NiClF2 (R-3m); r2SCAN+U+rVV10; computed VBM–CBM gap: 0.00 eV
K4Rh3IrS8 (R-3m); r2SCAN meta-GGA; volume: 20.0 Å^3/atom
Pt5Te4 (P21/c); r2SCAN meta-GGA; elastic constant C44: 47.7 GPa; elastic constant C55: 32.2 GPa; elastic constant C66: 73.8 GPa; elastic constant C15: 2.1 GPa; elastic constant C25: 3.2 GPa; elastic constant C35: -1.1 GPa
Mg5Zn3 (P63/mcm); r2SCAN meta-GGA; Zn 3d partial density of states at the Fermi level per eV per Zn atom: 0.003